Crystal  Symmetry  Functional  Result
triclinic C13H15NO2  P-1, triclinic  r2SCAN+rVV10  average QTAIM atomic volume of C 9.8 Å³; average QTAIM atomic volume of H 6.2 Å³; average QTAIM atomic volume of O 14.0 Å³; average QTAIM atomic volume of N 13.5 Å³
C6H8N4O2  P21/c  r2SCAN+rVV10  average QTAIM atomic volume of C 6.9 Å³; average QTAIM atomic volume of H 2.9 Å³; average QTAIM atomic volume of O 15.9 Å³; average QTAIM atomic volume of N 14.4 Å³
orthorhombic intermetallic HfIrGa  Pnma, orthorhombic  r2SCAN  average QTAIM atomic volume of Hf 13.4 Å³; average QTAIM atomic volume of Ir 23.9 Å³; average QTAIM atomic volume of Ga 13.5 Å³
rhombohedral Y8CAs3Te3  R-3m, rhombohedral  r2SCAN+rVV10  average QTAIM atomic volume of Y 18.3 Å³; average QTAIM atomic volume of C 22.7 Å³; average QTAIM atomic volume of As 36.6 Å³; average QTAIM atomic volume of Te 43.0 Å³
tetragonal intermetallic Sr2Mg4Au3Zn  P-4m2, tetragonal  r2SCAN  average QTAIM atomic volume of Sr 21.1 Å³; average QTAIM atomic volume of Mg 8.0 Å³; average QTAIM atomic volume of Au 44.9 Å³; average QTAIM atomic volume of Zn 30.6 Å³
monoclinic ordered Y3AsTe0.5S1.5  C2/m, monoclinic  r2SCAN  average QTAIM atomic volume of Y 15.8 Å³; average QTAIM atomic volume of As 33.0 Å³; average QTAIM atomic volume of Te 37.1 Å³; average QTAIM atomic volume of S 28.5 Å³
orthorhombic barium copper aluminum phosphide BaCuAlP2  Cmme, orthorhombic  r2SCAN  average QTAIM atomic volume of Ba 27.4 Å³; average QTAIM atomic volume of Cu 16.7 Å³; average QTAIM atomic volume of Al 6.1 Å³; average QTAIM atomic volume of P 30.9 Å³
triclinic C17H12N2  P-1, triclinic  r2SCAN+rVV10  average QTAIM atomic volume of C 9.7 Å³; average QTAIM atomic volume of H 6.8 Å³; average QTAIM atomic volume of N 22.8 Å³
trigonal lead nickel chromium oxide PbNiCr2O8  P-3m1, trigonal  r2SCAN+U  average QTAIM atomic volume of Pb 20.3 Å³; average QTAIM atomic volume of Ni 8.5 Å³; average QTAIM atomic volume of Cr 7.2 Å³; average QTAIM atomic volume of O 15.5 Å³
La3AgAu  Cmcm  r2SCAN  average QTAIM atomic volume of La 28.1 Å³; average QTAIM atomic volume of Ag 30.1 Å³; average QTAIM atomic volume of Au 33.8 Å³
orthorhombic barium tin sulfide Ba2SnS4  Pna2_1, orthorhombic  r2SCAN+rVV10  average QTAIM atomic volume of Ba 27.8 Å³; average QTAIM atomic volume of Sn 17.5 Å³; average QTAIM atomic volume of S 33.7 Å³
monoclinic sodium iron palladium oxide Na2FePdO4  P2/m, monoclinic  r2SCAN+U  average QTAIM atomic volume of Na 7.6 Å³; average QTAIM atomic volume of Fe 7.9 Å³; average QTAIM atomic volume of Pd 12.6 Å³; average QTAIM atomic volume of O 13.0 Å³